Simulation summary

K2CrH5 (P4/mmm) / PET-OMat-S (machine-learned potential) (remark: not the ground state) / volume 16.3 Å³ per atom
Ca2LaAlN (P4/mmm, No. 123) / PET-MAD-S 1.6 (machine-learned potential) / volume 24.4 Å³ per atom
SiGe (P-3m1), +0.75% biaxial strain in the (0001) plane / PET-OMat-S (machine-learned potential) / volume 22.2 Å³ per atom
TaGe (P-6m2, No. 187) / vdW-DF3-opt2 / volume 16.7 Å³ per atom
stannite Cu2ZnGeS4 (I-42m), +1.6% uniaxial strain along [001] / HISS / volume 18.7 Å³ per atom
CsRbS (R-3m, No. 166) / r²SCAN / volume 42.3 Å³ per atom
Sc2SnC (R-3m, No. 166) / SevenNet-0 (machine-learned potential) / volume 18.4 Å³ per atom
RaS2 (C2/c, No. 15), (001) plane strained biaxially by -0.8% / GGA-PBEsol / volume 30.2 Å³ per atom
La2NiSb (Amm2, No. 38) / r2SCAN+rVV10 / volume 27.3 Å³ per atom
Ni7Al (I4/mmm) / GGA-PBEsol / volume 10.6 Å³ per atom
CdTlCl (P4/nmm, No. 129) / HSE / volume 31.5 Å³ per atom
ordered NaMg0.5Zn0.5Sb0.75As0.25 (Fmm2, No. 42) / GGA-PBEsol / volume 26.0 Å³ per atom
IrPt (P4/mmm, No. 123) / r²SCAN / volume 14.7 Å³ per atom
LiScNiSi (F-43m), +2.4% biaxial strain in the (001) plane / HSE / volume 13.5 Å³ per atom
Cd2HgS2Te (Imm2, No. 44), (010) plane strained biaxially by -1.5% / GGA-PBEsol / volume 27.3 Å³ per atom
FrAg3S2 (P-3m1, No. 164) / SCAN+rVV10 / volume 30.2 Å³ per atom
SrIr2B2N (I4/mmm, No. 139), external pressure of 5 GPa / rev-vdW-DF2 / volume 12.5 Å³ per atom
Ag2CaSnS4 (I-42m, No. 121) / PET-MAD-S 1.6 (machine-learned potential) / volume 25.4 Å³ per atom
Sn5Ge4Si3 (Cm, No. 8) / HSE / volume 26.9 Å³ per atom
NaScSSe (P3m1, No. 156) / HSE / volume 23.9 Å³ per atom
Au4SrAs2 (R-3m) / r²SCAN / volume 21.1 Å³ per atom
Ga4C3 (R-3m, No. 166) / r2SCAN0 / volume 12.1 Å³ per atom
ZrNb2ReS8 (P3m1, No. 156) / rVV10 / volume 20.4 Å³ per atom
ordered In0.5Ga0.5Te (R3m, No. 160) / HSE06+D3(BJ) / volume 31.1 Å³ per atom